Computed values

[r2SCAN] wurtzite GaN doped with 50% Sc on the cation sites, (0001) film at 0% biaxial strain, one quasi-random Ga24Sc24N48 cell, single domain (remark: the same calculation in r2SCAN+rVV10 missed its lab check): piezoelectric modulus d33,f of a laterally clamped film along the surface normal = 16.06 pm/V